## Li3AlGa2S3Se3 (Cm)
r2SCAN+D3(BJ) results
enthalpy of formation: -1.11 eV per atom

## SnSSe (P-3m1), (0001) plane strained biaxially by -1.6%
PBE+D3(BJ) results
remark: without LO-TO splitting
highest Γ-point phonon frequency: 332 cm^-1